When [RuO(OH)4](aq) + C2H4O2(aq) = [RuO2(C2H3O2)(OH)(H2O)](aq) + H2O (ligand, in any protonation state: acetate) is calculated with PBE0-D3(BJ)/SMD//B3LYP-D4 with 12 explicit outer waters (remark: not checked against measurements, and ωB97M-V/SMD's mean absolute error on binding constants is 2.5 log units; a structure keeps a stray imaginary mode), the log10 of the equilibrium constant at 25 °C is 4.7.
When a Cl atom (in Cl3Hf; bonded to Hf, and to In of the surface) of reacted HfCl4 (split into Cl3Hf (on In and O) and Cl (on In)) on hydroxylated (111) surface of bixbyite-type In2O3 with a bridging OH coverage of 3.4 nm⁻² (coverage 0.56 per nm²) is calculated with PBEsol ΔSCF on r2SCAN+rVV10 geometries (remark: not checked against measurements; other products may be lower), the core-level Cl 2p3/2 binding-energy shift (relative to Cl bonded to Hf in gaseous HfCl4) is -3.40 eV.
We ran r2SCAN on Mg_Hf-Y_Hf in ferroelectric orthorhombic hafnium oxide (in its lowest form at each charge) (remark: not checked against measurements) and found that its lowest principal value of the elastic dipole (positive if it expands the crystal) (charge -1, Fermi level at the valence band top) is -0.6 eV, its middle principal value of the elastic dipole (positive if it expands the crystal) (charge -1, Fermi level at the valence band top) is 14.7 eV and its highest principal value of the elastic dipole (positive if it expands the crystal) (charge -1, Fermi level at the valence band top) is 17.8 eV.
We ran HSE06 on In_Si-Pt_Si in diamond cubic silicon (No. 227) (charge 0, spin 1/2, about Cs symmetry, nucleus: Pt with 3 Si at 2.32 to 2.34 Å and 1 In at 2.63 Å, part of the defect, 2.34 Å from the atom with the most spin) (remark: transition-metal guests' couplings missed their lab check; much of the isotropic part may be the PAW potential's error; the orbital term is left out, and may be large) and found that its principal ¹⁹⁵Pt hyperfine value (smallest in size) is 233 MHz, its principal ¹⁹⁵Pt hyperfine value (middle in size) is -539 MHz, its principal ¹⁹⁵Pt hyperfine value (largest in size) is -602 MHz and its core-polarization part of the isotropic ¹⁹⁵Pt hyperfine coupling is -73.2 MHz.
When the B-H interstitial pair in hexagonal Ru (ruthenium) (No. 194) (96-site supercell, 4.26 Å apart, sharing no host neighbours, B beside 6 Ru, H beside 6 Ru) is calculated with r2SCAN (remark: not checked against measurements), the binding energy (positive if they attract) is 0.021 eV.
When SiHI2 on Cl-precovered (5.7 nm⁻²) Ni-terminated δ-Ni2Si(100), b<a<c (1.05 nm² cell) is calculated with RPBE//rev-vdW-DF2 (remark: the same calculation in rev-vdW-DF2 missed its lab check on clean surfaces; an adsorbed state may be short-lived), the change in adsorption energy from the clean surface (positive if weaker) is 1.12 eV.
We ran r2SCAN on O on As's site next to O on As's site in zinc-blende AlAs (F-43m) (charge +2, C2v symmetry, local vibrational mode: the 8th highest of 10 found about its light atoms, in a phonon gap) (remark: its lab check passed, but had no case like this; further local modes may be missing) and found that its harmonic wavenumber is 248 cm-1 and its harmonic wavenumber (¹⁸O in place of ¹⁶O at both of the defect's O) is 246 cm-1.
We ran rev-vdW-DF2 on the band of the Mo-O stretch of O bonded to Mo (one mode per cell) at the reacting site before the step O-H* + O-MoOCl3* → (O)2MoOCl2* + HCl (earlier: MoOCl4 binds at O-H and loses Cl as HCl) on amorphous SiO2 surface with 4.1 OH groups per nm² (1.5 nm² cell) (remark: one small patch, and a learned potential made the glass) and found that its mean length of the stretching bonds is 1.669 Å.
We ran PBEsol ΔSCF on r2SCAN+rVV10 geometries on an F atom (bonded to Si and Ti of the surface) of reacted SF4 (split into S (on Si and Ti), 3 × F (on Ti) and F (on Si and Ti)) on clean (001) face of TiSi2 in the C54 structure (coverage 0.64 per nm²) (remark: not checked against measurements; the thin slab distorts; the surface is metastable, as it has a lower form; other products may be lower) and found that its core-level F 1s binding-energy shift (relative to F bonded to S in gaseous SF4, a mean over 4 such atoms, after adding the adsorbate-free surface's work function) is -4.87 eV.
When the band of the antisymmetric C-H stretch of CH3 bonded to Si (6 modes per cell) at the reacting site after the step SiMe3(NMe2) → SiMe3* + NMe2* on bare GaAs(110) (1.4 nm² cell) is calculated with r2SCAN+rVV10 (remark: the product may have lower forms), the mean length of the stretching bonds is 1.094 Å and the Cartesian force constant between the bond's two atoms (along the bond) is 30.0 eV/Å².
When the reaction Ga-O + H2 → Ga-H + H-O of one molecule with one Ga-O bond in amorphous Ga2O3 (at one 1.79 Å bond picked for a low transition state, with the attacked Ga bonded to 4 O, and the leaving O to 2 Ga at an angle of 103° to the bond) is calculated with rev-vdW-DF2 on r2SCAN+rVV10 geometries (remark: barely checked against measurements; a learned potential made the glass; other bonds change too; probably about 0.2 eV too low, to judge by coupled cluster on molecules; the search is unsure in glasses with a metal; reducing the cations instead may be far more favourable; includes a lasting rearrangement of the glass), the transition-state energy (relative to the free gas and the empty glass) is 0.38 eV.
When the transformation of Si(OH)(CH3)(OSiH3)2 plus H2O2 into Si(OH)(OCH3)(OSiH3)2 plus H2O under aqueous conditions (undissociated molecules at 1 mol/L in pure water, no explicit solvent) is calculated with ωB97M-V/C-PCM//B3LYP-D4 (remark: checked against only a few measurements), the Gibbs energy of reaction at 25 °C is -323.8 kJ/mol.